Simulation summary

r2SCAN+rVV10 gives KAmS₂ (space group R-3m, No. 166) a L* of 54, a color coordinate a* of -5, a color parameter b* of 5 and a C* (CIELAB color) of 7. DFT (r2SCAN) gives Tm₂Au₂Sn (space group P4₂/mnm, No. 136) a L* of 83, a color coordinate a* of -3, a color parameter b* of 3 and a C* (CIELAB color) of 4. DFT (r2SCAN) predicts that PdGa5 (space group P21/m) has a L* of 86, a color coordinate a* of -4, a color parameter b* of -1 and a C* (CIELAB color) of 4. DFT (r2SCAN) gives NdFeSi (space group P4/nmm) a L* of 72, a color coordinate a* of 2, a color parameter b* of 2 and a C* (CIELAB color) of 3.